Computed values

Ca4(CN2)N2 in No. 62 | HSE06 hybrid DFT | electronic permittivity: 4.30 | refractive index: 2.07 | birefringence: 0.090 | reflectance below the gap: 0.122 | electronic polarisability: 17.6 Å³ per formula unit
WSeS in P-3m1 | r²SCAN and r²SCAN+rVV10 | electronic permittivity: 11.2 | ionic permittivity: 0.10 | refractive index: 3.35 | birefringence: 1.311 | reflectance below the gap: 0.292 | electronic polarisability: 10.7 Å³ per formula unit
Eu2H3Cl in No. 164 | PBEsol+U | electronic permittivity: 5.60 | ionic permittivity: 7.82 | refractive index: 2.37 | birefringence: 0.293 | reflectance below the gap: 0.165 | electronic polarisability: 13.6 Å³ per formula unit
Ba2HfO2S2 in No. 139 | HSE06 hybrid DFT | electronic permittivity: 4.75 | refractive index: 2.18 | birefringence: 0.036 | reflectance below the gap: 0.138 | electronic polarisability: 19.5 Å³ per formula unit